PET-MAD-S 1.6 (machine-learned potential) gives wurtzite ZnSe (P63mc) a lowest optical phonon at the zone centre (negative if imaginary) of 54.59 cm⁻¹.
DFT-PBEsol gives ordered Sn₀.₅Si₁.₅Ge₃Pb (P31m) ((0001)-plane biaxial strain: -1.6%) a lowest optical phonon at the zone centre (negative if imaginary) of 35.64 cm⁻¹.